DFT results

| formula | space group | system | functional | remark | E$_{f}$ [eV] |
|---|---|---|---|---|---|
| SrBiAs | Cmcm | As$_\text{Bi}^{0}$ center, 30-atom cell, chemical potentials of the pure elements | DFT (r2SCAN) | doubtful: the cells may differ in a second way, such as a distortion that only some of them made, so their differences needn't come from the stated change | -0.07 |
| LaNi$_{2}$GeN | C2/c | V$_\text{N}^{0}$ center, 30-atom cell, chemical potentials of the pure elements | hybrid DFT (HSE06) | doubtful: it includes the strain energy of another functional's geometry | 0.59 |
| Ge$_{9}$Si | I-4 | Ge$_\text{Si}^{0}$ center, silicon-rich, 40 atoms/cell | DFT (r2SCAN) | - | -0.03 |
| PtSeTe | P3m1 | neutral Te vacancy (site 1 of 5), 45-atom cell, from the pure elements | optPBE-vdW | doubtful: it includes the strain energy of another functional's geometry | 1.33 |
| Zr4Sn2CN | P-3m1 | neutral Zr vacancy (next to 3 N), 32-atom cell, from the pure elements | hybrid DFT (HSE06) | doubtful: it includes the strain energy of another functional's geometry | 2.70 |
| Al$_{2}$S$_{3}$ | R-3 | V$_\text{S}^{0}$ center, aluminum-rich, 70 atoms/cell | DFT (PBEsol) | - | 2.04 |
| Sc$_{3}$Ge$_{4}$ | Cmcm | Ge$_\text{Sc}^{0}$ center (8-fold site), scandium-rich, 42 atoms/cell | DFT (r2SCAN) | - | 5.16 |
| Ti$_{3}$RuCu$_{2}$ | P4/mmm | V$_\text{Ti}^{0}$ center (next to 4 Cu and 4 Ru), 24-atom cell, chemical potentials of the pure elements | SevenNet-l3i5 (machine-learned potential) | - | 2.40 |